Calculated properties

1. ordered Hf0.5Zr0.5O2 (Pc, No. 7), Y_Zr-Ti_Hf, polar orthorhombic phase, Hf and Zr in alternate (001) planes, charge -1, atom: Ti with 7 O at 1.87 to 2.43 Å, part of the defect: PBEsol ΔSCF on r2SCAN geometries (remark: such values missed their lab check, which had only other elements) core-level Ti 2p binding-energy shift (relative to Ti on Hf's site at charge 0) -0.25 eV
2. aqueous conversion of [Mo(C6H4O2)(H2O)4]⁺ (octahedral, quartet, ligand bound by 2 phenolic O) to [Mo(C6H5O2)(OH)(H2O)4]⁺ (octahedral, quartet, ligand bound by 1 phenolic O, protonated at phenolic O), balanced by liquid water; ligand, in any protonation state: catecholate: ωB97M-V/SMD//B3LYP-D4 with no outer waters (remark: not checked against measurements; a structure keeps a stray imaginary mode) standard Gibbs energy change at 25 °C 23.6 kJ/mol
3. RhCl(PF3)2* → Rh(PF3)2* + Cl* on Rh(111) precovered with 11.4 Al/nm², supercell area of 1.57 nm²: RPBE//rev-vdW-DF2 (remark: the surface itself rearranges; the layer rearranges into a lower form than its reference; an adsorbed state may be short-lived; it may split as it lands; counts from the reactant's rearranged layer; the top may be too high, as its layer is in a higher form than the reactant's; the search may have missed a lower arrangement of the layer; the top lies below the separated reactants or products) activation barrier from the adsorbed reactant -0.02 eV
4. non-crystalline In–Ga–Zn oxide with [In]:[Ga]:[Zn] = 5:1:6, Ga atom (bonded to 5 O; to 4 O without the defect; 2.53 Å from the defect) at interstitial H (charge -1; as a hydroxyl; nearest metals Ga at 2.4 Å, In at 2.5 Å, Ga at 2.5 Å, Zn at 2.6 Å and Zn at 2.6 Å): DFT (r2SCAN) (remark: not checked against measurements; a learned potential made the glass; it may ionize in a larger cell; metals trap two of the electrons, and in HSE06 such forms are almost never as stable as charge +1; includes a lasting rearrangement of the glass; without the cell's charged background, about 0.2 eV higher per unit of positive charge; with the core hole its sign may differ) initial-state Ga 1s binding-energy shift (relative to its element's mean in the defect-free film) 0.23 eV, initial-state Ga 1s binding-energy shift (relative to the same atom without the defect) -0.14 eV
5. gaseous SiCl3(SH), name: trichloro(sulfanyl)silane: G0W0@ωB97X-D3(BJ)//ωB97X-D3(BJ) (remark: not checked against measurements) binding energy of occupied level 9 (counted from the highest, with levels of like energy grouped) 23.6 eV, binding energy of occupied level 10 (counted from the highest, with levels of like energy grouped) 25.6 eV, binding energy of occupied level 11 (counted from the highest, with levels of like energy grouped) 26.8 eV
6. reaction H2* → 2 H* on Al-terminated γ-TiAl(110) precovered with 11.0 Cl per nm², supercell area of 1.37 nm²: harmonic transition-state theory on RPBE//rev-vdW-DF2 (remark: the surface itself rearranges; the layer rearranges into a lower form than its reference; the layer has a lower arrangement that the search missed; the barrier may be too high, as the path starts above the reactants' lowest state; counts from the reactant's rearranged layer; the top may be too high, as its layer is in a higher form than the reactant's; may include a further rebuilding of the surface; the layer is metastable; the saddle is mainly another motion than the bond's breaking) log10 of the forward rate constant in s⁻¹ (200 °C) -9.9, log10 of the forward rate constant in s⁻¹ (300 °C) -6.3, log10 of the forward rate constant in s⁻¹ (400 °C) -3.9
7. 2H-WS2 (P63/mmc) containing 2.3×10²¹ cm⁻³ substitutional I_S defects (6.25% of S sites), layered bulk, neutral dopants in a periodic supercell, undoped r2SCAN+rVV10 lattice parameters, without SOC: LAK on r2SCAN+rVV10 geometries (remark: the same calculation in HSE06 missed its lab check) optical effective mass (undoped host with as many electrons in rigid bands) 0.646 m_e, unscreened plasma energy (undoped host with as many electrons in rigid bands) 2.22 eV
8. interstitial molecular H2 in amorphous In-Ga-Zn-O with In:Ga:Zn of 5:1:3, averaged over sites bordering voids: DD-PBE0 + transition-state theory with r2SCAN prefactors (remark: a learned potential made the glass; not checked against measurements) log10 of the lowest-barrier hop's rate per second (charge 0, H2 moves to another place, at 100 °C) -2.4, log10 of the lowest-barrier hop's rate per second (charge 0, H2 moves to another place, at 250 °C) 1.8, log10 of the lowest-barrier hop's rate per second (charge 0, H2 moves to another place, at 400 °C) 4.1
9. 2H-tungsten(IV) selenide, O_Se-O_Se, 2H structure, lattice constants fixed to experiment, defect charge 0, point group D_3h: RPBE mean distance from O to 3 W neighbours (for the other of the defect's two O) 2.086 Å, mean distance from O to 3 W neighbours (for one of the defect's two O) 2.086 Å
10. P42/nmc-phase Hf0.5Zr0.5O2 whose cation sites are 18.8% Pr and whose O sites are 4.69% vacant, the vacancies compensating the dopant, fully relaxed Hf13Zr13Pr6O61 supercell, one special quasi-random structure: r2SCAN+rVV10 (remark: the tetragonal cell is distorted, and is tetragonal only on average; nearer to cubic than to tetragonal) effective coordination number of Pr 7.4, mean bond length of Pr 2.419 Å, effective coordination number of Hf 6.6, mean bond length of Hf 2.130 Å, effective coordination number of Zr 6.5, mean bond length of Zr 2.153 Å
11. CuAu-I ordered In0.5Ga0.5As, Zn_Ga-Si_Ga, In and Ga in alternate (001) planes (the real alloy is mostly random), charge 0, atom: As with 1 Si at 2.37 Å, 1 Zn at 2.53 Å and 2 In at 2.64 Å, 2.4 Å from the defect: r2SCAN ΔSCF (remark: such values missed their lab check; one k-point can split like atoms by about 0.3 eV) core-level As 3d binding-energy shift (relative to the perfect crystal) 0.08 eV, initial-state part of the As 3d shift (relative to the perfect crystal) 0.04 eV, final-state (screening) part of the As 3d shift (relative to the perfect crystal) 0.04 eV
12. zinc-blende gallium monoarsenide (F-43m, No. 216), V_As-B_Ga, net magnetization 1 μB (q = 0), 0 μB (q = -1), metastable geometry for q = 0: DFT (r2SCAN) (remark: the same atoms are lower as another defect; a lower electronic state was found; the pair isn't bound at some charges; one vibration describes it poorly; from an extrapolated curve; such barriers missed their lab check, and real ones can be far lower) classical capture barrier from the configuration-coordinate curves (hole capture at charge -1) 0.52 eV